First-principles data

compound	space group	case	functional	remark	result
SrNbF6	Fm-3m	-	r2SCAN meta-GGA	doubtful: two programs disagree under PBEsol	n at 193 nm 1.727
Sc3Pd2Al4	P-6	-	PET-OMAD-S (machine-learned potential)	-	lowest optical phonon frequency at Γ (imaginary shown as negative) 119.0 cm^-1
MgTaCoAu	P4mm	-	GGA-PBEsol	-	E_form -0.19 eV atom⁻¹
Ga2AlN3	Cm	Cm site ordering, fraction of unlike pairs = 39%	r2SCAN meta-GGA	-	E_form -1.01 eV atom⁻¹
V6Cu3Ag	Amm2	+1% biaxial strain parallel to (100)	vdW-DF2	-	near-Fermi-level density of states (DOS, window half-width ≈ 0.2 eV) 0.836 states/eV per atom
La2Mn2Al2C	C2/m	spins alternating (010) planes	BEEF-vdW	-	magnetic moment per atom 0.00 μ_B/atom
C18H12F4	P-1	+2% axial strain in the [010] direction	r²SCAN+D3(BJ)	doubtful	directionally averaged hole effective mass (harmonic mean) 0.571 mₑ
C6H22Br4N2Sn	P-1	at 1 GPa	r²SCAN+D3(BJ)	-	volume per atom 10.6 Å³ per atom
Mg3CdBeSeTe4	Cm	-	MACE-MPA-0 (machine-learned potential)	-	incompressibility 41 GPa
PtAg	R-3m	-0.5% biaxial strain parallel to (0001)	DFT-LDA	-	near-Fermi-level density of states (DOS, window half-width ≈ 0.2 eV) 0.708 states/eV per atom; mean carrier speed at the Fermi energy 5.136 10⁵ m/s
ordered FeIn0.5Ga1.5Se4	C2	AFM, alternating (001) planes	HSE06 hybrid DFT	-	magnetic moment per atom 0.00 μ_B/atom
KSbI4	C2/m	-	r²SCAN+D3(BJ)	-	E_form -1.03 eV atom⁻¹